Computed values

magnesium zinc oxide (MgZnO<sub>2</sub>) [I4<sub>1</sub>/amd]; PBEsol; mean atomic volume 10 Å^3/atom
Cd-Zr-Cu compound CdZrCu<sub>4</sub> [F-43m]; r²SCAN; mean atomic volume 14 Å^3/atom
magnesium beryllium zinc sulfide (MgBe<sub>2</sub>Zn<sub>2</sub>S<sub>5</sub>) [R3m]; HSE06; mean atomic volume 18 Å^3/atom
strontium iridium silicide (SrIr<sub>2</sub>Si<sub>2</sub>) [I4/mmm], +1.5% uniaxial strain along [100]; vdW-DF-C09; mean atomic volume 18 Å^3/atom
Ir2Cu3Al3 [P3m1], +1.5% biaxial strain in the (0001) plane; PBEsol; mean atomic volume 14 Å^3/atom
calcium bismuth oxide (Ca<sub>7</sub>Bi<sub>3</sub>O<sub>2</sub>) [I4/mmm]; MACE-MPA-0 (machine-learned potential); mean atomic volume 26 Å^3/atom
uranium palladium antimonide (UPdSb<sub>2</sub>) [P4/nmm]; SevenNet-l3i5 (machine-learned potential); mean atomic volume 23 Å^3/atom
Ir<sub>2</sub>Ni<sub>2</sub>GeSi [P4mm]; r²SCAN; mean atomic volume 13 Å^3/atom